{"formula": "the reaction MoOCl3* → MoOCl2* + Cl* on Mo(110) precovered with 8.0 Cl per nm²", "case": "1.12 nm² cell", "xc": "r2SCAN+rVV10//rev-vdW-DF2", "remark": "the same calculation in rev-vdW-DF2 missed its lab check on clean surfaces' barriers; the layer rearranges into a higher form than its reference, and a lower one may exist; the barrier may be too high, as the path starts above the reactants' lowest state", "intrinsic activation energy of the surface step, from the adsorbed reactant [eV]": 0.88}
{"formula": "SiH₂Cl₂* → SiH₂Cl* + Cl* on CoSi(100) (Co/Si-terminated) with 3.2 nm⁻² of preadsorbed N,N'-dimethylacetamidinate", "case": "1.56 nm² cell, Me-amd: N,N'-dimethylacetamidinate", "xc": "RPBE//rev-vdW-DF2", "remark": "it may split as it lands; the layer has a lower arrangement that the search missed; the reactant is unbound in this method, so this means little", "intrinsic activation energy of the surface step, from the adsorbed reactant [eV]": 1.92}
{"formula": "MoBr₄(ads) → MoBr₃(ads) + Br(ads) on MoSi₂(112) (tetragonal, Si termination, I precoverage 5.6 nm⁻²)", "case": "in-plane cell area 1.24 nm²", "xc": "rev-vdW-DF2", "remark": "this method missed its lab check on clean surfaces' barriers; the surface itself rearranges; the layer rearranges into a higher form than its reference, and a lower one may exist; the search may have missed a lower arrangement of the layer", "intrinsic activation energy of the surface step, from the adsorbed reactant [eV]": 0.88, "saddle-point energy with respect to the gaseous reactant [eV]": 0.47, "change in apparent activation energy relative to the clean surface, both measured from the gas phase [eV]": 3.40}
{"formula": "reaction SiHCl₃* → SiHCl₂* + Cl* on Si-terminated IrSi(011) (axes b < a < c) precovered with 5.1 F per nm²", "case": "in-plane cell area 1.57 nm²", "xc": "optB88-vdW//rev-vdW-DF2", "remark": "the same calculation in rev-vdW-DF2 missed its lab check on clean surfaces' barriers; the saddle has no imaginary mode on a rigid slab; the saddle is mainly another motion than the bond's breaking", "intrinsic activation energy of the surface step, from the adsorbed reactant [eV]": 1.05, "reverse activation energy relative to the separately adsorbed products [eV]": 1.58, "saddle-point energy with respect to the gaseous reactant [eV]": 0.45}
{"formula": "decomposition of adsorbed HCOOH to adsorbed HCO and adsorbed OH on Ru(0001) with 5.9 preadsorbed O atoms per nm²", "case": "in-plane cell area 1.02 nm²", "xc": "rev-vdW-DF2", "remark": "this method missed its lab check on clean surfaces' barriers; the barrier may be too high, as the path starts above the reactants' lowest state", "intrinsic activation energy of the surface step, from the adsorbed reactant [eV]": 0.84, "reverse activation energy relative to the separately adsorbed products [eV]": 0.77, "change in apparent activation energy relative to the clean surface, both measured from the gas phase [eV]": 0.42}
{"formula": "the reaction AlH(CH3)* → AlH* + CH3* on Al/Ru-terminated RuAl(110)", "xc": "r2SCAN+rVV10//rev-vdW-DF2", "remark": "the same calculation in rev-vdW-DF2 missed its lab check; the slab's lower magnetic state isn't used", "intrinsic activation energy of the surface step, from the adsorbed reactant [eV]": 1.56}
{"formula": "reaction Al(N(CH3)2)3* → Al(N(CH3)2)2* + N(CH3)2* on Al/Ni-terminated NiAl(110) precovered with 1.2 iPr-amd per nm²", "case": "1.64 nm² cell, iPr-amd: N,N'-diisopropylacetamidinate", "xc": "r2SCAN+rVV10//rev-vdW-DF2", "remark": "the same calculation in rev-vdW-DF2 missed its lab check on clean surfaces' barriers", "intrinsic activation energy of the surface step, from the adsorbed reactant [eV]": 0.86, "change in apparent activation energy relative to the clean surface, both measured from the gas phase [eV]": 1.00}
{"formula": "the reaction RhCl2* → RhCl* + Cl* on Rh(211) precovered with 3.7 P per nm²", "case": "1.07 nm² cell", "xc": "RPBE//rev-vdW-DF2", "intrinsic activation energy of the surface step, from the adsorbed reactant [eV]": 0.04, "reverse activation energy relative to the separately adsorbed products [eV]": 0.63, "change in apparent activation energy relative to the clean surface, both measured from the gas phase [eV]": 0.81}
{"formula": "reaction TaHCp2* → TaH(Cp)* + (Cp)* on N-terminated ε-TaN(10-11)", "xc": "rev-vdW-DF2", "remark": "this method missed its lab check; an adsorbate's ring lies on the surface, and has nearly left its metal", "intrinsic activation energy of the surface step, from the adsorbed reactant [eV]": 0.54}
{"formula": "C₂H₂(ad) → 2 CH(ad) on Si-terminated Mo₃Si(110), precovered with 17.7 Si per nm²", "case": "in-plane cell area 1.35 nm²", "xc": "optB88-vdW//rev-vdW-DF2", "remark": "the same calculation in rev-vdW-DF2 missed its lab check on clean surfaces' barriers; the surface itself rearranges; the search may have missed a lower arrangement of the layer; the barrier may be too low, as DFT didn't follow the whole path", "intrinsic activation energy of the surface step, from the adsorbed reactant [eV]": 1.37, "saddle-point energy with respect to the gaseous reactant [eV]": -0.98, "change in apparent activation energy relative to the clean surface, both measured from the gas phase [eV]": 0.20}
{"formula": "Al(C₂H₅)₃F* splitting into Al(C₂H₅)₂F* and C₂H₅* on the (110) facet of D0₂₃-ZrAl₃, Al-terminated", "xc": "RPBE//rev-vdW-DF2", "intrinsic activation energy of the surface step, from the adsorbed reactant [eV]": 0.44}
{"formula": "SiCl₂I₂(a) → SiClI₂(a) + Cl(a) on CoSi₂(110)-Co/Si", "xc": "RPBE//rev-vdW-DF2", "intrinsic activation energy of the surface step, from the adsorbed reactant [eV]": 0.78, "saddle-point energy with respect to the gaseous reactant [eV]": 0.86}
{"formula": "the reaction SiH3N(CH3)2* → N(CH3)2* + SiH3* on Ni/Si-terminated NiSi(010) (axes b < a < c)", "xc": "RPBE//rev-vdW-DF2", "intrinsic activation energy of the surface step, from the adsorbed reactant [eV]": 0.31, "saddle-point energy with respect to the gaseous reactant [eV]": -0.09}
{"formula": "the reaction SiH3CH3* → CH3* + SiH3* on Ni-terminated δ-Ni2Si(100) (axes b < a < c) precovered with 2.9 CH2CHCH2 per nm²", "case": "1.05 nm² cell", "xc": "RPBE//rev-vdW-DF2", "remark": "the layer rearranges into a higher form than its reference, and a lower one may exist; the barrier may be too high, as the path starts above the reactants' lowest state; an earlier saddle may be higher", "intrinsic activation energy of the surface step, from the adsorbed reactant [eV]": 1.58, "reverse activation energy relative to the separately adsorbed products [eV]": 0.95}
{"formula": "CF₃C(O)₂CC(CF₃)O* → CC(CF₃)O* + CF₃C(O)O* on Ir(100)", "xc": "rev-vdW-DF2", "remark": "this method missed its lab check", "intrinsic activation energy of the surface step, from the adsorbed reactant [eV]": 0.45}
{"formula": "surface reaction SiH₄_ad → SiH₃_ad + H_ad on Si-terminated NbSi₂(101̄2) in the presence of 16.3 coadsorbed F per nm²", "case": "in-plane cell area 1.53 nm²", "xc": "rev-vdW-DF2", "remark": "this method missed its lab check on clean surfaces' barriers; the surface itself rearranges; it may split as it lands; the layer has a lower arrangement that the search missed; the layer rearranges into a higher form than its reference, and a lower one may exist; may include a further rebuilding of the surface", "intrinsic activation energy of the surface step, from the adsorbed reactant [eV]": 1.58}
{"formula": "bond scission in adsorbed COOH yielding CO₂* + H* on the Si/Ti-terminated (131) plane of the C54 polymorph of TiSi₂ (Miller indices for a < b < c)", "xc": "RPBE//rev-vdW-DF2", "intrinsic activation energy of the surface step, from the adsorbed reactant [eV]": 0.45}
{"formula": "CNH* → CN* + H* on θ-CuAl₂(101) (Al/Cu-terminated)", "xc": "RPBE//rev-vdW-DF2", "remark": "a much lower path may exist", "intrinsic activation energy of the surface step, from the adsorbed reactant [eV]": 0.92}
{"formula": "reaction Si₂Cl₆* → SiCl₂SiCl₃* + Cl* on Si-terminated ZrSi₂(021) (axes c < a < b)", "xc": "optB88-vdW//rev-vdW-DF2", "remark": "the same calculation in rev-vdW-DF2 missed its lab check; an adsorbed state has a lower form, perhaps behind a barrier; DFT didn't follow the whole path", "intrinsic activation energy of the surface step, from the adsorbed reactant [eV]": 0.26}
{"formula": "conversion of the ring species cyclo[C(O)CCH₂CH₂CHCCH₂CH₂]* to cyclo[C(O)CCHCH₂CHCCH₂CH₂]* with release of H* onto Pt(111)", "xc": "rev-vdW-DF2", "remark": "this method missed its lab check", "intrinsic activation energy of the surface step, from the adsorbed reactant [eV]": 0.46}
{"formula": "reaction Ti(CH3NCH2)(N(CH3)2)* → Ti(N(CH3)2)* + CH3NCH2* on Al-terminated Al3Ti(110) precovered with 8.6 C per nm²", "case": "in-plane cell area 1.4 nm²", "xc": "RPBE//rev-vdW-DF2", "remark": "the surface itself rearranges; the layer rearranges into a higher form than its reference, and a lower one may exist; the layer has a lower arrangement that the search missed; the barrier may be too high, as the path starts above the reactants' lowest state; may include a further rebuilding of the surface", "intrinsic activation energy of the surface step, from the adsorbed reactant [eV]": 1.56}
{"formula": "adsorbed Al(C₂H₅)₃ splitting into adsorbed Al(C₂H₅)₂ and adsorbed C₂H₅ on the Al-terminated (110) facet of Al₃Ta, precovered with 7.2 CH₃ nm⁻²", "case": "in-plane cell area 1.4 nm²", "xc": "RPBE//rev-vdW-DF2", "remark": "it may split as it lands; the layer has a lower arrangement that the search missed; only an estimate, as no saddle converged; the reactant is unbound in this method, so this means little", "intrinsic activation energy of the surface step, from the adsorbed reactant [eV]": 3.01}
{"formula": "Al(N(CH₃)₂)2(C5H5)_ads → Al(N(CH₃)₂)2_ads + C5H5_ads on the Al-terminated Ni₂Al₃ (101̄1) surface", "xc": "rev-vdW-DF2", "remark": "this method missed its lab check; an adsorbate's ring lies on the surface, and has nearly left its metal", "intrinsic activation energy of the surface step, from the adsorbed reactant [eV]": 0.57}
{"formula": "reaction HfCp2NCl* → HfCp2Cl* + N* on Hf/N-terminated HfN(100)", "xc": "rev-vdW-DF2", "remark": "this method missed its lab check; only an estimate, as no saddle converged", "intrinsic activation energy of the surface step, from the adsorbed reactant [eV]": 2.49}